At the ωB97M(2)//PBE0-D3(BJ) level, the gas-phase reaction HfCl3(OiPr) → HfCl3(OH) + propene (remark: not checked against measurements) shows a HTS − H_reactants at 298 K, single step of 232.4 kJ/mol. According to optB88-vdW//r2SCAN+rVV10, the reaction MoF5* + H2 → MoHF4* + HF on amorphous Ta2O5 with 4.7 OH per nm² plus the O-MoF5* groups left by O-H* + MoF6 → O-MoF5* + HF (1.27 nm² surface unit cell) (remark: not checked against measurements; a lower path may exist; one patch of a glass that a learned potential made; the precursor's own reaction is doubtful; the slab has a lower form) has a surface reaction barrier starting from the adsorbed state of 1.50 eV and a TS energy relative to separated reactants of 1.41 eV. At the optB88-vdW on rev-vdW-DF2 geometries level, an ordered monolayer of the phosphonic acid C12H11O3P (R-PO(OH)2 → RPO3H* + H*, R = biphenyl-4-yl, H* on a surface anion) on bare Cu2O(111) (remark: this kind of calculation missed its lab check; a non-stoichiometric surface may be more stable; at one density or more, not every molecule is bonded to the surface; at one density or more, protons moved, so the layer isn't quite the equation's product; at one density or more, includes a rearrangement of the surface) shows a surface density that minimises the energy per molecule, of the two values 3.23 and 4.84 of 3.23 molecules/nm². At the r2SCAN+rVV10 level, MoO2Cl2 adsorbed on bare Si(100), with buckled dimers (p(2×2)) (coverage 0.85 per nm², intact) (remark: at best metastable, as a reacted form is lower in r2SCAN+rVV10; some Bader basins are ill defined) shows a q_ads (Bader, net) of -1.83 e.